| Crystal | Symmetry | Method | Magnetic moment [μB per atom] |
|---|---|---|---|
| CaNiRuB2 | Fdd2 | r2SCAN meta-GGA | 0.00 |